Within r2SCAN+rVV10, ZnPt3O8 (R-3m) is found to have a mean on site force constant (Zn) of 140 N/m, a mean on site force constant (Pt) of 669 N/m and a mean on site force constant (O) of 237 N/m.